First-principles data

## the reaction Mo(acac)2* → Mo(CH3C(O)CC(CH3)O)(acac)* + H* on Mo(110), acac: acetylacetonate
harmonic transition-state theory on optB88-vdW//rev-vdW-DF2 results
remark: the same calculation in rev-vdW-DF2 missed its lab check on barriers
log10 of the forward rate constant in s⁻¹ (200 °C): 1.5
log10 of the forward rate constant in s⁻¹ (300 °C): 3.5
log10 of the forward rate constant in s⁻¹ (400 °C): 5.0
log10 of the backward rate constant in s⁻¹ (300 °C, per site at unit coverages): -2.0

## reaction Me-amd* + HI* → HMe-amd* + I* on Ru(0001), HMe-amd: N,N'-dimethylacetamidine, Me-amd: N,N'-dimethylacetamidinate
harmonic transition-state theory on RPBE//rev-vdW-DF2 results
log10 of the forward rate constant in s⁻¹ (200 °C, per site at unit coverages): 5.7
log10 of the forward rate constant in s⁻¹ (300 °C, per site at unit coverages): 6.6
log10 of the forward rate constant in s⁻¹ (400 °C, per site at unit coverages): 7.3
log10 of the backward rate constant in s⁻¹ (300 °C, per site at unit coverages): -5.7

## carbon-depositing step CCC* → C2* + C* on the (211) face of rhodium
harmonic transition-state theory on r2SCAN+rVV10//rev-vdW-DF2 results
remark: the same calculation in rev-vdW-DF2 missed its lab check on barriers; the slab's lower magnetic state isn't used
log10 of the forward rate constant in s⁻¹ (200 °C): 2.2
log10 of the forward rate constant in s⁻¹ (300 °C): 4.1
log10 of the forward rate constant in s⁻¹ (400 °C): 5.4
log10 of the backward rate constant in s⁻¹ (300 °C, per site at unit coverages): -6.1

## elementary step CH3CNCH3* → CH3NCCH2* + H* on the Si-terminated (011) surface of IrSi (axes b < a < c)
harmonic transition-state theory on rev-vdW-DF2 results
remark: this method missed its lab check on barriers
log10 of the forward rate constant in s⁻¹ (200 °C): 1.9
log10 of the forward rate constant in s⁻¹ (300 °C): 3.7
log10 of the forward rate constant in s⁻¹ (400 °C): 5.0
log10 of the backward rate constant in s⁻¹ (300 °C, per site at unit coverages): 6.4

## (CH3)3CNH2(a) → CH3C(CH2)(CH3)NH2(a) + H(a) on the W(110) facet
harmonic transition-state theory on r2SCAN+rVV10//rev-vdW-DF2 results
remark: the same calculation in rev-vdW-DF2 missed its lab check on barriers
log10 of the forward rate constant in s⁻¹ (200 °C): 7.4
log10 of the forward rate constant in s⁻¹ (300 °C): 8.2
log10 of the forward rate constant in s⁻¹ (400 °C): 8.8
log10 of the backward rate constant in s⁻¹ (300 °C, per site at unit coverages): 0.9
log10 of the reaction probability per collision from the gas (300 °C): 0.0

## AlH(Me-amd)* → AlH* + Me-amd* on RhAl(110) (Al/Rh termination), Me-amd: N,N'-dimethylacetamidinate
harmonic transition-state theory on rev-vdW-DF2 results
remark: this method missed its lab check on barriers; a much lower path may exist; DFT didn't follow the whole path
log10 of the forward rate constant in s⁻¹ (200 °C): -10.9
log10 of the forward rate constant in s⁻¹ (300 °C): -7.2
log10 of the forward rate constant in s⁻¹ (400 °C): -4.6
log10 of the backward rate constant in s⁻¹ (300 °C, per site at unit coverages): 2.9

## reaction H2* + F* → HF* + H* on Si-terminated hexagonal MoSi2(10-11)
harmonic transition-state theory on r2SCAN+rVV10//rev-vdW-DF2 results
remark: the same calculation in rev-vdW-DF2 missed its lab check on barriers; DFT didn't follow the whole path
log10 of the forward rate constant in s⁻¹ (200 °C, per site at unit coverages): -3.8
log10 of the forward rate constant in s⁻¹ (300 °C, per site at unit coverages): -1.5
log10 of the forward rate constant in s⁻¹ (400 °C, per site at unit coverages): 0.1
log10 of the backward rate constant in s⁻¹ (300 °C, per site at unit coverages): 5.9

## BHCl(a) → BCl(a) + H(a) on the Ir(111) facet
harmonic transition-state theory on optB88-vdW//rev-vdW-DF2 results
remark: the same calculation in rev-vdW-DF2 missed its lab check on barriers; the saddle is mainly another motion than the bond's breaking
log10 of the forward rate constant in s⁻¹ (200 °C): 11.4
log10 of the forward rate constant in s⁻¹ (300 °C): 11.7
log10 of the forward rate constant in s⁻¹ (400 °C): 11.9
log10 of the backward rate constant in s⁻¹ (300 °C, per site at unit coverages): 2.6